Simulation summary

DFT-r2SCAN gives Mo2Ni3Si Laves phase (remark: the magnetic order is undecided) a net magnetization of 0.0 μB per atom.